Computed values

Calculations on the (101) facet of copper indium telluride (CuInTe2) (I-42d, No. 122) (Cu termination above Te, from the bulk band edges) with r2SCAN+rVV10 yield an E_vac − E_VBM of 4.81 eV.